Calculated properties

At the r2SCAN+U level, Ca2 Ni1 O6 Ti1 (space group R-3, No. 148) shows an EFG Vzz (O) of 11.5 ×10²¹ V/m², an O quadrupolar asymmetry parameter ηQ of 0.10, an O quadrupolar coupling constant CQ (absolute value) of 7.14 MHz and a position of the highest-frequency peak in the oxygen NQR spectrum of 2.14 MHz.
According to r2SCAN+U, Ca2NiSbO6 (space group P-1) has a hydrostatic pressure coefficient of the energy gap of -4.8 meV/GPa, a calculated band gap volume deformation potential of 0.72 eV, a calculated direct band gap deformation potential ∂Eg,dir/∂ln V of 0.35 eV, a logarithmic derivative of the magnetic moment with respect to volume of 1.98 and a bulk modulus of 149 GPa.
At the HSE06 level, Cs1 F4 K1 Tl2 (space group P2/m, No. 10) shows a calculated Eg^dir of 4.05 eV, a calculated band-gap energy (incl. SOC) of 3.84 eV and a calculated lowest direct bandgap including spin-orbit interaction of 3.84 eV.
At the r2SCAN+U+rVV10 level, Cs2NiGeBr6 (space group Fm-3m) shows a spacing between the uppermost valence band and the next one of like spin of 0.44 eV.
According to r2SCAN, Ga3 Ge2 La3 (space group Cmcm, No. 63) has a mean Bader charge on lanthanum atoms of 1.38 e, a mean Bader charge on gallium atoms of -0.61 e and a mean Bader charge on germanium atoms of -1.15 e.
At the HSE06 level, Ba1 I1 N1 Sr1 (space group R-3m, No. 166) shows a calculated band gap of 2.36 eV.
At the r2SCAN level, Ba3 Pd3 Zn1 (space group Cmcm, No. 63) shows a Ba 5d partial density of states at the Fermi level per eV per Ba atom of 0.70, a Pd 4d partial density of states at the Fermi level per eV per Pd atom of 0.16 and a Zn 3d partial density of states at the Fermi level per eV per Zn atom of 0.007.
At the HSE06 level, Al2 B12 H12 (space group Fm-3, No. 202) shows a calculated Eg^dir of 4.35 eV and a calculated band-gap energy (incl. SOC) of 4.12 eV.
According to r2SCAN+rVV10, Ca4 Se5 Y1 (space group I4/m, No. 87) has a nearest-neighbour Y–Se distance of 2.89 angstrom and a nearest-neighbour Ca–Se distance of 2.92 angstrom.
At the r2SCAN level, Fe1 Ni4 Zn5 (space group P4/mmm, No. 123) (remark: metallic, and in good metals electrons carry most of the heat) shows a bulk modulus divided by modulus of rigidity of 2.36, a P-wave velocity VP of 5.36 km s⁻¹, a transverse sound velocity of 2.79 km s⁻¹, an average elastic wave velocity vm of 3.12 km s⁻¹, a Debye characteristic temperature of 409 K and a minimum lattice thermal conductivity of 1.2 W/m-K.
According to r2SCAN, Al1 Hf1 Sc1 Zn1 (space group P4mm, No. 99) has an EFG Vzz (Sc) of -0.35 ×10²¹ V/m², a Sc quadrupolar asymmetry parameter ηQ of 0.00, a Sc quadrupolar coupling constant CQ (absolute value) of 1.88 MHz, a position of the highest-frequency peak in the scandium NQR spectrum of 0.402 MHz, an EFG Vzz (Hf) of 6.58 ×10²¹ V/m² and a Hf quadrupolar asymmetry parameter ηQ of 0.00.
According to r2SCAN+rVV10, F1 K3 Se1 (space group Pm-3m, No. 221) has an EFG Vzz (K) of -2.56 ×10²¹ V/m², a K quadrupolar asymmetry parameter ηQ of 0.00, a K quadrupolar coupling constant CQ (absolute value) of 3.74 MHz, a position of the highest-frequency peak in the potassium NQR spectrum of 1.87 MHz, an EFG Vzz (Se) of 0.00 ×10²¹ V/m² and an EFG Vzz (F) of 0.00 ×10²¹ V/m².
According to r2SCAN, Pd1 S2 Se3 Y6 (space group C2/m, No. 12) has an average volume per atom of 23.2 Å³/atom.
At the r2SCAN+rVV10 level, La2 Pb1 Sb1 (space group Cmcm, No. 63) shows an average volume per atom of 34.1 Å³/atom.
According to r2SCAN, CoNi6Sn (space group P-6m2) has a hyperbolic bandwidth of 0.00 eV and an average interband dielectric loss factor ε″ over the 800–2500 nm band of 56.
At the r2SCAN level, Zr2Zn3Al (space group Fmmm) shows a real permittivity ε′ at 633 nm of 3.1 and an imaginary part of the relative permittivity at 633 nm of 17.
According to HSE06, Co1 O5 Y2 (space group Pnma, No. 62) has a largest sphere-integrated Co moment magnitude of 2.31 μB and a largest sphere-integrated O moment magnitude of 0.38 μB.
According to r2SCAN+U, Na4MnTeO6 (space group C2) has an average atomic basin volume of sodium from Bader analysis of 7.9 Å³, an average atomic basin volume of manganese from Bader analysis of 10.5 Å³, an average atomic basin volume of tellurium from Bader analysis of 8.8 Å³ and an average atomic basin volume of oxygen from Bader analysis of 15.2 Å³.
At the r2SCAN level, Pm1 S6 Tm3 (space group P21/m, No. 11) (remark: 4f levels left out) shows an energy above the hull (EAH) of 0.0 meV/atom and a mass per unit volume of 6.16 g cm⁻³.
At the r2SCAN level, Ge4 Pd3 Pt1 Y2 (space group P-4m2, No. 115) shows a N(EF) with SOC of 0.50 per eV per atom.
According to r2SCAN with spin–orbit coupling, B6 Cr1 H16 (space group P-1, No. 2) has a magnetic anisotropy constant K of 0.33 MJ/m³, an anisotropy energy E_ani of 0.38 meV per magnetic atom, an anisotropy field Ba of 3.3 T, a hardness parameter κ of 2.55, a BH_max limit of 13 kJ/m³ and a spin contribution to the magnetization of 0.25 T.
According to r2SCAN, YbAl3CmO7 (space group Cmm2, No. 35) has a DOS at EF of 0.27 per eV per atom.
At the r2SCAN level, Nb5 O17 Sr5 (space group Pnnm, No. 58) shows an absorptive part of the interband relative permittivity at 0.5 eV of 18, an absorptive part of the interband relative permittivity at 0.75 eV of 4.1, an absorptive part of the interband relative permittivity at 1 eV of 0.34, an absorptive part of the interband relative permittivity at 1.25 eV of 0.15, an absorptive part of the interband relative permittivity at 1.5 eV of 0.09 and an absorptive part of the interband relative permittivity at 2 eV of 0.04.
At the r2SCAN level, In1 Mg6 Sn5 (space group Immm, No. 71) shows a L* value of 89, a CIELAB red-green coordinate a* of -5, a color parameter b* of 1 and a chroma C* of 5.
At the r2SCAN level, Ba1 Ca2 O7 Zr2 (space group Imm2, No. 44) shows a Ca quadrupolar coupling constant CQ (absolute value) of 3.10 MHz, a position of the highest-frequency peak in the calcium NQR spectrum of 0.662 MHz, an EFG Vzz (Zr) of -9.23 ×10²¹ V/m², a Zr quadrupolar asymmetry parameter ηQ of 0.35, a Zr quadrupolar coupling constant CQ (absolute value) of 39.3 MHz and a position of the highest-frequency peak in the zirconium NQR spectrum of 11.5 MHz.
According to HSE06, LiTl2MnF6 (space group I4/mmm) has a largest sphere-integrated Mn moment magnitude of 3.31 μB.
According to r2SCAN, As4 Ca3 Si2 (space group P21/c, No. 14) has an effective electron mass at 14° to the a* axis of 0.32 m_e, an electron effective mass at 14° from the c axis of 0.63 m_e and a me* along b of 1.1 m_e.
At the r2SCAN level, NbCuGeSi (space group P4/nmm) shows a heat of formation of -0.35 eV/atom.
According to r2SCAN, La2 Si1 Zn5 (space group Cmcm, No. 63) has a per-atom electron population of the occupied La(5d) states of 2.8, a mean energy of the filled lanthanum 5d states measured from the Fermi level of -2.15 eV, a per-atom electron population of the occupied La(4f) states of 0.2, a mean energy of the filled lanthanum 4f states measured from the Fermi level of -1.42 eV, a per-atom electron population of the occupied Zn(3d) states of 9.9 and a mean energy of the filled zinc 3d states measured from the Fermi level of -7.37 eV.
At the r2SCAN level, Nb12Al3Sb (space group Pmmm) shows a heat of formation of -0.26 eV/atom.
At the r2SCAN level, Au2 Ca1 Ge2 (space group I4/mmm, No. 139) shows a reflectance dip wavelength of 400 nm and a reflectance R(λ_dip) of 42 %.
According to r2SCAN with spin–orbit coupling, F10 Fr1 Lu3 (space group P3m1, No. 156) has a valence-band spin splitting Δv of 11 meV and a conduction-electron spin splitting of 0.00 meV.